compound; space group; method; result
Ga2S3; P2_1/c, no. 14; r2SCAN meta-GGA; "⟨q_Bader⟩(Ga) 1.32 e; ⟨q_Bader⟩(S) -0.88 e"
Fe4Pt5Cu; P4/mmm, no. 123; r2SCAN meta-GGA; "⟨q_Bader⟩(Fe) 0.80 e; ⟨q_Bader⟩(Pt) -0.71 e; ⟨q_Bader⟩(Cu) 0.36 e"